Compound  Symmetry  Case  Functional  Remark  Result  lab value
epsilon-Cu₃Sn(100) surface  Pmmn  -  r2SCAN+rVV10  -  surface energy 1.2 J m⁻²  -
tetragonal BaSm₂PdO₅  P4/mbm  -  r2SCAN meta-GGA  -  E_f -2.9 eV per atom  -
rhombohedral K₈Bi₇SbO₂₄  R3  -  HSE06 hybrid DFT  -  E_f -1.2 eV per atom  -
C49-titanium disilicide(010) surface  -  -  r2SCAN meta-GGA  -  work function Φ 4.2 eV  TiSi2 (Fddd): work function 3.95 eV
monoclinic Cd₂GaAlAs₂S₂  P2₁  -  r2SCAN meta-GGA  -  ρ_calc 4.65 g cm⁻³; decomposition energy ΔEd (compound minus competing phases) 14 meV per atom; E_coh 3.21 eV per atom  -
monoclinic Na₂MgGeO₄(010) surface  Pc  -  r2SCAN meta-GGA  -  surface energy 0.8 J m⁻²  -
monoclinic Ca₃Sc₄O₉  C2/m  ion: Cu, by: interstitial, directions: 1  a search for hops corrected in HSE06 (with a learned potential, which alone relaxed some or all structures)  -  HSE06-calculated migration energy Em of Cu_i along the easiest route 1.76 eV  -
La2Te3O12  C2/c  -  r2SCAN meta-GGA  -  mean atomic volume 14 A^3/atom  -
tetragonal CsSc₄FePtTe₂  P4/mmm  -  r2SCAN meta-GGA  the magnetic order is undecided  total magnetic moment per atom 0.1 Bohr magnetons per atom  -
orthorhombic BaLuHO₂  P2₁2₁2₁  -  r2SCAN+U ΔSCF, scaled to measurement  in a strongly distorted host  predicted lowest Ce³⁺ 4f → 5d excitation energy 2.32 eV  -
orthorhombic Zr₂AlGeSi₂  Amm2  -  r2SCAN meta-GGA  -  ρ_calc 5.38 g cm⁻³; E_coh 5.36 eV per atom; DOS at the Fermi level 0.259 per eV per atom  -
rhombohedral NiMo₁₃S₂₆  R3  -  HSE06+D3  -  calculated bandgap 1.1 eV  -